Relaxed structures from a DFT study of Cr on Si's site at the Si core of the 90° Shockley partial in SiC (F-43m)

They can include metastable forms and reference structures, such as a clean host or a free molecule. Learned potentials proposed many of the starting structures, and made any amorphous part.

The defect in the dipole's cell (C288CrSi287, charge -2, net moment 2 μB), relaxed in r2SCAN:
576
Lattice="15.0888 -15.1411 0.0158 16.9147 15.1411 -0.0209 0 0 12.3218" pbc="T T T"
Si 13.836 -9.776 0.008
C 8.442 -7.881 0.016
Si 15.606 -7.252 0.005
C 15.642 -5.364 0.004
C 20.924 -5.381 0.006
Si 22.696 -4.786 0.022
Si 6.597 -4.697 0.008
Si 17.428 -4.733 0.003
C 22.75 -2.9 0.024
C 27.844 -2.916 0.007
C 6.514 -2.819 0.002
Si 2.878 -2.193 0.008
C 2.624 -0.306 0.02
Si 6.074 0.362 0.041
C 16.281 2.213 -0.003
C 27.267 2.158 0.004
C 5.875 2.26 0.001
C 11.075 2.35 -0.001
Si 18.08 2.842 -0.006
Si 29.044 2.831 -0.008
Si 12.824 2.896 0.001
C 18.155 4.735 0
C 23.549 4.684 0.028
C 12.87 4.766 0.007
Si 25.351 5.335 0.004
Si 9.342 5.385 -0.009
Si 14.631 5.376 0.003
Si 19.95 5.355 0.004
C 9.339 7.244 0
C 14.637 7.256 0.006
C 19.966 7.253 0.001
Si 11.103 7.851 0.02
Si 16.401 7.888 0
Si 21.755 7.888 0.006
C 11.08 9.716 0.048
C 16.363 9.776 -0.005
C 21.727 9.786 -0.004
Si 12.826 10.355 0.005
Si 18.128 10.411 -0.008
C 18.03 12.3 -0.017
Si 14.47 12.908 -0.019
C 7.765 -0.343 0.058
Si 10.891 0.505 0.135
Si 23.541 2.758 0.064
Si 24.519 -2.323 0.17
C 25.055 -0.499 0.605
Si 8.803 0.508 1.237
C 26.59 -0.493 1.315
C 13.052 -12.935 1.545
Si 14.816 -12.295 1.548
C 14.738 -10.406 1.548
C 20.027 -10.363 1.536
Si 16.507 -9.771 1.547
C 11.129 -7.886 1.545
C 16.489 -7.885 1.545
C 21.772 -7.876 1.544
Si 12.928 -7.251 1.547
Si 18.26 -7.25 1.544
C 12.964 -5.352 1.545
C 18.289 -5.369 1.543
C 7.549 -5.298 1.546
Si 20.062 -4.752 1.546
Si 9.37 -4.661 1.514
Si 14.769 -4.727 1.544
C 20.146 -2.868 1.539
C 14.877 -2.837 1.544
C 9.419 -2.747 1.465
Si 11.337 -2.151 1.526
Si 16.692 -2.203 1.538
C 22.171 -0.38 1.489
C 16.938 -0.317 1.522
Si 18.759 0.312 1.496
Si 30.175 0.312 1.508
C 3.255 2.232 1.536
C 13.653 2.221 1.541
C 18.963 2.201 1.527
C 8.453 2.329 1.494
Si 15.429 2.848 1.54
Si 20.794 2.806 1.532
Si 4.983 2.906 1.519
Si 10.203 2.946 1.531
C 15.499 4.738 1.542
C 20.848 4.712 1.542
C 26.244 4.667 1.538
C 10.222 4.798 1.543
Si 6.695 5.407 1.514
Si 11.99 5.379 1.546
Si 17.277 5.367 1.54
C 17.291 7.26 1.54
C 22.667 7.253 1.548
Si 13.748 7.872 1.547
Si 19.072 7.892 1.54
C 13.713 9.75 1.548
C 19.039 9.788 1.535
Si 15.462 10.395 1.536
Si 20.821 10.434 1.534
C 15.369 12.281 1.522
Si 17.109 12.931 1.521
C 16.888 14.823 1.513
Si 11.131 -9.801 1.55
Si 23.543 -7.292 1.552
Si 7.545 -7.228 1.558
C 23.54 -5.443 1.56
Si 25.288 -4.838 1.625
C 3.819 -2.814 1.555
Si 21.919 -2.27 1.553
Si 26.963 -2.329 1.554
Si 5.606 -2.129 1.56
C 11.755 -0.298 1.582
C 5.281 -0.249 1.617
Si 3.467 0.344 1.567
Si 13.5 0.327 1.554
Si 26.267 2.73 1.551
Si 22.654 5.331 1.567
C 11.989 7.245 1.558
C 25.261 -2.994 1.715
C 24.383 2.109 1.656
Si 23.917 0.234 1.868
C 9.135 -0.273 2.942
Si 8.615 -2.096 3.028
C 29.278 -0.336 3.009
Si 21.337 0.27 3.018
Si 27.401 0.265 2.962
Si 7.578 2.954 3.024
C 15.711 -12.926 3.089
Si 17.463 -12.285 3.093
C 12.05 -10.423 3.088
C 17.392 -10.401 3.089
Si 13.834 -9.78 3.087
Si 19.149 -9.759 3.084
C 8.442 -7.885 3.095
C 13.822 -7.887 3.085
C 19.128 -7.886 3.086
Si 15.606 -7.254 3.085
Si 20.892 -7.27 3.084
Si 10.238 -7.231 3.085
C 15.642 -5.366 3.084
C 20.899 -5.412 3.087
C 10.259 -5.31 3.073
Si 22.665 -4.844 3.093
Si 12.081 -4.704 3.086
Si 17.428 -4.733 3.083
Si 6.655 -4.629 3.09
C 22.673 -3.017 3.09
C 27.847 -2.903 3.101
C 12.168 -2.807 3.094
C 17.532 -2.847 3.079
C 6.647 -2.66 3.086
Si 2.864 -2.195 3.086
Si 14.026 -2.19 3.088
Si 19.32 -2.221 3.077
C 2.605 -0.306 3.09
C 14.306 -0.308 3.105
C 19.546 -0.333 3.055
Si 0.817 0.323 3.072
Si 10.89 0.348 3.101
Si 16.108 0.322 3.082
C 11.026 2.241 3.066
C 16.292 2.213 3.077
C 21.659 2.159 3.096
C 27.242 2.163 3.064
C 5.82 2.357 3.072
Si 18.089 2.841 3.072
Si 29.032 2.82 3.059
Si 12.797 2.854 3.078
C 12.851 4.737 3.085
C 18.163 4.737 3.078
C 23.547 4.683 3.128
C 7.577 4.81 3.051
Si 25.351 5.33 3.086
Si 9.342 5.4 3.076
Si 14.621 5.362 3.083
Si 19.958 5.36 3.082
C 14.63 7.246 3.085
C 9.337 7.256 3.084
C 19.978 7.267 3.079
Si 11.106 7.847 3.103
Si 16.397 7.882 3.08
Si 21.772 7.908 3.084
C 11.089 9.701 3.13
C 16.359 9.771 3.076
C 21.763 9.832 3.074
Si 12.825 10.358 3.094
Si 18.123 10.407 3.072
C 18.021 12.295 3.063
Si 14.464 12.917 3.055
Si 6.008 0.502 3.197
Si 23.53 2.76 3.185
Si 24.353 -2.347 3.267
C 23.845 -0.513 3.731
Si 8.107 0.511 4.245
C 22.304 -0.5 4.404
C 26.734 -0.38 4.547
C 13.036 -12.938 4.622
Si 14.808 -12.299 4.628
C 14.733 -10.409 4.63
C 20.027 -10.362 4.634
Si 11.149 -9.781 4.629
Si 16.503 -9.773 4.629
C 11.14 -7.878 4.623
C 16.486 -7.887 4.628
C 21.775 -7.876 4.625
Si 18.256 -7.253 4.626
Si 23.544 -7.283 4.64
Si 7.545 -7.229 4.635
Si 12.934 -7.247 4.625
C 12.97 -5.353 4.622
C 18.283 -5.375 4.626
C 23.541 -5.427 4.646
C 7.55 -5.3 4.63
Si 20.056 -4.764 4.625
Si 9.368 -4.663 4.623
Si 14.772 -4.727 4.625
C 20.132 -2.89 4.622
C 3.804 -2.829 4.62
C 14.884 -2.841 4.624
C 9.409 -2.739 4.622
Si 21.901 -2.326 4.612
Si 26.957 -2.272 4.632
Si 16.695 -2.203 4.621
Si 5.576 -2.14 4.621
C 16.942 -0.318 4.62
Si 3.416 0.335 4.642
Si 13.455 0.337 4.645
Si 18.741 0.316 4.603
Si 30.15 0.31 4.571
C 3.251 2.23 4.622
C 13.648 2.223 4.62
C 18.952 2.207 4.617
C 8.437 2.323 4.554
Si 15.43 2.846 4.617
Si 20.775 2.821 4.621
Si 26.337 2.808 4.637
Si 4.98 2.909 4.622
Si 10.197 2.901 4.6
C 15.498 4.737 4.621
C 20.842 4.722 4.626
C 26.279 4.711 4.621
C 10.216 4.77 4.61
Si 22.647 5.343 4.648
Si 6.697 5.403 4.6
Si 11.985 5.369 4.627
Si 17.278 5.365 4.619
C 11.987 7.237 4.639
C 17.291 7.257 4.619
C 22.665 7.26 4.629
Si 13.747 7.866 4.627
Si 19.071 7.887 4.619
C 13.715 9.742 4.627
C 19.036 9.782 4.612
Si 15.461 10.396 4.615
Si 20.816 10.425 4.611
C 15.366 12.286 4.601
Si 17.107 12.932 4.6
C 16.881 14.824 4.585
Si 25.297 -4.826 4.684
C 25.276 -2.974 4.74
Si 11.305 -2.15 4.651
C 5.159 -0.279 4.671
C 11.618 -0.271 4.686
C 24.556 2.142 4.741
Si 24.986 0.26 4.953
C 7.807 -0.293 5.932
Si 21.509 0.261 6.049
C 10.272 -5.335 6.15
Si 8.318 -2.141 6.087
C 19.635 -0.337 6.103
C 29.359 -0.339 6.127
Si 27.565 0.264 6.082
C 21.69 2.16 6.138
C 5.875 2.255 6.144
C 11.084 2.354 6.149
Si 7.593 2.934 6.107
C 7.577 4.793 6.131
C 18.027 12.299 6.144
Si 14.469 12.908 6.143
C 15.708 -12.927 6.171
Si 17.461 -12.286 6.174
C 12.053 -10.415 6.172
C 17.394 -10.398 6.171
Si 13.836 -9.776 6.171
Si 19.15 -9.746 6.169
C 8.442 -7.883 6.176
C 13.821 -7.883 6.169
C 19.135 -7.871 6.167
Si 15.606 -7.252 6.168
Si 20.904 -7.256 6.167
Si 10.241 -7.241 6.163
C 15.642 -5.364 6.167
C 20.924 -5.381 6.169
Si 22.695 -4.786 6.185
Si 6.6 -4.695 6.169
Si 12.089 -4.712 6.163
Si 17.428 -4.732 6.166
C 22.75 -2.899 6.185
C 27.844 -2.917 6.168
C 6.52 -2.808 6.159
C 12.194 -2.823 6.164
C 17.535 -2.844 6.162
Si 2.873 -2.194 6.169
Si 14.032 -2.196 6.164
Si 19.331 -2.218 6.154
C 2.611 -0.308 6.19
C 14.305 -0.313 6.166
Si 0.811 0.321 6.163
Si 16.097 0.323 6.153
Si 6.045 0.357 6.169
C 16.284 2.213 6.159
C 27.266 2.158 6.166
Si 18.082 2.843 6.156
Si 23.541 2.758 6.225
Si 29.043 2.831 6.155
Si 12.832 2.899 6.159
C 18.157 4.736 6.161
C 23.549 4.683 6.189
C 12.872 4.768 6.166
Si 25.351 5.333 6.164
Si 9.344 5.386 6.151
Si 14.633 5.377 6.163
Si 19.951 5.355 6.165
C 9.339 7.243 6.159
C 14.638 7.257 6.166
C 19.967 7.254 6.162
Si 11.102 7.85 6.181
Si 16.401 7.888 6.16
Si 21.756 7.889 6.166
C 11.08 9.715 6.208
C 16.362 9.776 6.156
C 21.729 9.789 6.154
Si 12.825 10.354 6.166
Si 18.127 10.41 6.152
Si 24.519 -2.323 6.332
Si 10.927 0.502 6.269
C 25.055 -0.499 6.767
Si 8.822 0.495 7.264
C 26.589 -0.494 7.477
C 9.398 -2.754 7.598
C 8.463 2.311 7.612
C 13.053 -12.935 7.708
Si 14.817 -12.295 7.712
C 14.738 -10.407 7.71
C 20.033 -10.373 7.696
Si 11.13 -9.801 7.713
Si 16.507 -9.771 7.711
C 11.128 -7.886 7.709
C 16.489 -7.885 7.708
C 21.775 -7.887 7.703
Si 12.927 -7.25 7.71
Si 18.26 -7.251 7.708
Si 23.544 -7.296 7.714
Si 7.543 -7.232 7.717
C 12.963 -5.352 7.709
C 18.289 -5.37 7.706
C 23.539 -5.446 7.721
C 7.545 -5.306 7.705
Si 20.062 -4.753 7.709
Si 9.363 -4.667 7.665
Si 14.768 -4.727 7.707
C 20.147 -2.868 7.701
C 3.818 -2.817 7.712
C 14.877 -2.837 7.709
Si 21.919 -2.271 7.715
Si 26.962 -2.33 7.715
Si 16.692 -2.203 7.701
Si 5.604 -2.147 7.721
Si 11.322 -2.14 7.686
C 22.171 -0.38 7.651
C 11.753 -0.286 7.74
C 16.939 -0.317 7.688
Si 3.488 0.339 7.721
Si 13.497 0.331 7.716
Si 18.759 0.312 7.66
Si 30.175 0.312 7.673
C 3.265 2.226 7.694
C 13.652 2.224 7.702
C 18.963 2.201 7.69
Si 26.267 2.729 7.713
Si 15.428 2.849 7.701
Si 20.793 2.805 7.694
Si 4.995 2.893 7.684
Si 10.204 2.945 7.682
C 15.499 4.739 7.703
C 20.848 4.711 7.703
C 26.243 4.667 7.699
C 10.222 4.797 7.699
Si 22.653 5.33 7.728
Si 6.703 5.391 7.68
Si 11.99 5.379 7.706
Si 17.277 5.367 7.701
C 11.989 7.245 7.718
C 17.291 7.26 7.701
C 22.666 7.251 7.709
Si 13.748 7.872 7.708
Si 19.071 7.891 7.7
C 13.713 9.75 7.709
C 19.039 9.787 7.695
Si 15.462 10.395 7.697
Si 20.819 10.429 7.694
C 15.37 12.281 7.684
Si 17.11 12.931 7.683
C 16.889 14.822 7.68
Si 25.288 -4.839 7.787
C 5.325 -0.264 7.758
C 24.383 2.109 7.817
C 25.261 -2.995 7.876
Si 23.917 0.234 8.029
C 9.093 -0.304 8.903
Si 27.401 0.265 9.124
C 12.049 -10.422 9.25
C 17.397 -10.404 9.249
Si 13.834 -9.78 9.249
Si 19.155 -9.767 9.246
C 13.821 -7.887 9.247
C 19.131 -7.891 9.246
Si 15.606 -7.255 9.247
Si 20.895 -7.277 9.244
Si 10.234 -7.225 9.246
C 15.642 -5.367 9.246
C 20.901 -5.418 9.247
C 10.251 -5.299 9.234
Si 12.075 -4.697 9.246
Si 17.428 -4.733 9.245
Si 6.647 -4.641 9.249
C 17.533 -2.848 9.241
C 6.632 -2.692 9.241
Si 2.871 -2.198 9.249
Si 14.017 -2.188 9.249
Si 19.32 -2.222 9.239
Si 8.578 -2.099 9.161
C 2.633 -0.308 9.249
C 19.546 -0.334 9.218
C 29.277 -0.336 9.171
Si 0.831 0.323 9.232
Si 16.1 0.322 9.246
Si 21.337 0.27 9.18
Si 10.825 0.361 9.234
C 16.287 2.213 9.239
C 27.242 2.164 9.225
C 5.84 2.329 9.227
C 11.015 2.25 9.222
Si 18.086 2.84 9.234
Si 29.032 2.821 9.221
Si 7.606 2.889 9.201
Si 12.786 2.855 9.237
C 12.85 4.739 9.245
C 18.161 4.736 9.239
C 7.584 4.779 9.206
Si 25.351 5.33 9.247
Si 9.34 5.389 9.239
Si 14.62 5.362 9.243
Si 19.956 5.358 9.243
C 9.337 7.25 9.245
C 14.63 7.246 9.246
C 19.976 7.263 9.24
Si 16.397 7.882 9.241
Si 21.769 7.904 9.245
C 16.36 9.771 9.237
C 21.757 9.823 9.234
Si 18.125 10.407 9.234
C 18.026 12.297 9.224
Si 14.464 12.917 9.216
C 15.719 -12.927 9.25
Si 17.474 -12.289 9.254
C 8.441 -7.885 9.256
Si 22.665 -4.846 9.254
C 22.673 -3.019 9.251
C 27.847 -2.903 9.263
C 12.156 -2.8 9.254
C 14.293 -0.307 9.269
Si 6.105 0.474 9.338
C 21.659 2.158 9.257
Si 23.53 2.759 9.346
C 23.546 4.682 9.289
Si 11.105 7.844 9.264
C 11.089 9.699 9.29
Si 12.825 10.357 9.255
Si 24.353 -2.348 9.429
C 23.845 -0.514 9.892
Cr 8.231 0.379 10.501
C 22.304 -0.501 10.565
C 26.733 -0.381 10.708
Si 30.154 0.31 10.73
C 16.889 14.824 10.742
C 13.039 -12.938 10.782
Si 14.811 -12.3 10.788
C 14.734 -10.41 10.789
C 20.035 -10.373 10.792
Si 11.148 -9.778 10.79
Si 16.506 -9.774 10.788
C 11.138 -7.873 10.784
C 16.487 -7.888 10.787
C 21.778 -7.886 10.784
Si 18.258 -7.255 10.785
Si 23.545 -7.287 10.8
Si 7.543 -7.229 10.797
Si 12.933 -7.245 10.785
C 12.967 -5.351 10.781
C 18.284 -5.377 10.785
C 23.542 -5.429 10.807
C 7.545 -5.303 10.79
Si 20.056 -4.766 10.784
Si 25.298 -4.828 10.845
Si 14.771 -4.727 10.784
Si 9.355 -4.648 10.784
C 20.133 -2.892 10.782
C 3.809 -2.83 10.783
C 14.881 -2.841 10.782
C 9.384 -2.71 10.783
Si 21.901 -2.327 10.773
Si 26.957 -2.273 10.792
Si 16.693 -2.203 10.78
Si 5.587 -2.148 10.784
Si 11.28 -2.142 10.807
C 5.22 -0.281 10.83
C 11.557 -0.261 10.842
C 16.939 -0.318 10.78
Si 3.456 0.335 10.799
Si 13.423 0.341 10.801
Si 18.739 0.315 10.764
C 3.265 2.226 10.782
C 13.637 2.224 10.781
C 18.951 2.206 10.777
C 8.443 2.358 10.754
Si 15.422 2.845 10.778
Si 20.774 2.82 10.782
Si 26.337 2.809 10.798
Si 5 2.892 10.783
Si 10.184 2.905 10.768
C 15.495 4.736 10.782
C 20.841 4.721 10.787
C 26.278 4.712 10.782
C 10.223 4.778 10.775
Si 22.647 5.342 10.809
Si 6.708 5.387 10.758
Si 11.985 5.371 10.789
Si 17.275 5.364 10.78
C 11.989 7.239 10.8
C 17.29 7.257 10.78
C 22.664 7.259 10.79
Si 13.748 7.867 10.788
Si 19.07 7.887 10.78
C 13.716 9.743 10.788
C 19.036 9.781 10.773
Si 15.462 10.397 10.776
Si 20.816 10.423 10.774
C 15.369 12.287 10.762
Si 17.111 12.932 10.761
C 25.276 -2.974 10.901
C 24.556 2.142 10.902
Si 24.986 0.26 11.114
Si 21.51 0.261 12.209
Si 27.566 0.264 12.241
C 15.711 -12.927 12.329
Si 17.465 -12.287 12.331
C 12.053 -10.415 12.331
C 17.396 -10.398 12.328
Si 19.152 -9.747 12.323
C 13.821 -7.883 12.327
C 19.136 -7.871 12.325
Si 20.906 -7.257 12.324
Si 10.239 -7.235 12.324
C 10.267 -5.324 12.31
Si 12.086 -4.709 12.32
C 12.189 -2.82 12.317
C 17.535 -2.845 12.321
Si 14.027 -2.195 12.321
Si 19.331 -2.219 12.313
Si 8.308 -2.126 12.306
C 14.29 -0.312 12.318
C 19.635 -0.337 12.262
C 29.36 -0.339 12.285
Si 0.819 0.322 12.318
Si 16.09 0.323 12.31
C 21.69 2.16 12.298
Si 7.598 2.93 12.276
C 7.575 4.799 12.307
